Within PET-OMat-S (machine-learned potential), Nb at the Sb position (NbSb) (site 2 of 2) in hexagonal GeSb4Te7 (1 of 16 replaced) (remark: doubtful: it includes the strain energy of another functional's geometry) is found to have an energy of substitution of -0.13 eV. Sc at the Zn position (ScZn) in ZnAl2O4 spinel (1 of 8 replaced) was studied in PBEsol, where its energy of substitution equals -1.32 eV. Within PET-OMat-S (machine-learned potential), W at the Zr position (WZr) (12-fold site) in Zr3Cu4Si4 (C2/m) (1 of 9 replaced) is found to have an energy of substitution of 2.72 eV. Within LDA, B at the Sb position (BSb) in rhombohedral Sb2Te3 (1 of 14 replaced) (remark: doubtful: it includes the strain energy of another functional's geometry) is found to have an energy of substitution of 2.21 eV. Within r2SCAN, Al substituting for Zn (4-fold site) in ThZn4 (I4/mmm) (1 in 20) is found to have an energy of substitution of -0.41 eV. Re at the Nb position (Re_{Nb}) in TiV2NbO8 (Cmm2) (1 of 4 replaced) was studied in r2SCAN (remark: doubtful), where its energy of substitution equals 4.19 eV. Within PET-OMat-S (machine-learned potential), Al at the Ga position (AlGa) (next to 2 As and 2 Bi) in Ga4As3Bi (C2) (1 of 24 replaced) is found to have an energy of substitution of -0.07 eV. Within PET-OMat-S (machine-learned potential), Zn substituting for In in Pd9In2Sb (P4/mmm) (1 in 8) is found to have an energy of substitution of 0.60 eV. Co substituting for Ni in ScNi2B (P3212) (1 in 18) was studied in PET-OMat-S (machine-learned potential), where its energy of substitution equals 0.15 eV. Cd at the Tl position (CdTl) (site 1 of 2) in RbLaTl2I6 (R3) (1 of 6 replaced) was studied in PBEsol+D3(BJ) (remark: doubtful: it includes the strain energy of another functional's geometry), where its energy of substitution equals 1.42 eV. Within SevenNet-0 (machine-learned potential), N substituting for C (next to 3 Cr and 3 Hf) in Hf3CrAl2C2 (P3m1) (1 in 8) is found to have an energy of substitution of -1.49 eV. Within r2SCAN, Be at the Ga position (BeGa) (next to 3 As and 1 P) in ordered In0.25Ga0.75P0.25As0.75 (P1) (1 of 12 replaced) is found to have an energy of substitution of 0.82 eV. La at the Y position (LaY) (next to 2 As and 4 Se) in Y4AsSe3 (I4/mmm) (1 of 16 replaced) was studied in r2SCAN, where its energy of substitution equals -0.16 eV. Within r2SCAN, As at the Ge position (AsGe) (site 1 of 4) in Sn2Si5Ge7 (I-4m2) (1 of 14 replaced) is found to have an energy of substitution of 0.58 eV. Sc at the Ta position (Sc_{Ta}) in HfTaVSi6 (P2) (1 of 4 replaced) was studied in r2SCAN, where its energy of substitution equals 0.68 eV. Within BEEF-vdW, Sb at the As position (SbAs) in LaPdAs (P63/mmc) (1 of 8 replaced) (remark: doubtful: it includes the strain energy of another functional's geometry) is found to have an energy of substitution of 0.49 eV. Ca at the Sr position (CaSr) (14-fold site) in Sr5Bi2O2 (P4/mmm) (1 of 20 replaced) was studied in r²SCAN+rVV10, where its energy of substitution equals -0.18 eV. Sb substituting for Si (next to 5 Si, 4 Ta and 1 W) in TaWSi4 (C2/m) (1 in 24) was studied in r²SCAN+SOC, where its energy of substitution equals 1.77 eV. N substituting for Ge (site 1 of 6) in SnGe3Si (Cm) (1 in 18) was studied in PBEsol, where its energy of substitution equals 1.19 eV. Within PBEsol, Al at the Sn position (AlSn) in ordered Sn0.1Si0.9 (I-4) (1 of 4 replaced) (remark: doubtful) is found to have an energy of substitution of 0.41 eV. Al at the Ga position (AlGa) (next to 2 As and 2 Se) in AgGa3As2Se2 (P-4m2) (1 of 12 replaced) was studied in PBEsol, where its energy of substitution equals -0.43 eV. Within OFR2, Sr substituting for Nb (site 1 of 3) in NbSe2 (P-6m2) (1 in 12) (remark: doubtful: it includes the strain energy of another functional's geometry) is found to have an energy of substitution of 0.44 eV. Within PET-OMat-S (machine-learned potential), Ta at the Hf position (TaHf) in Hf2Zn (I4/mmm) (1 of 18 replaced) is found to have an energy of substitution of 0.60 eV. Within HSE06, Sr at the Ba position (SrBa) in BaZrO3 (I4/mcm) (1 of 8 replaced) is found to have an energy of substitution of 0.22 eV.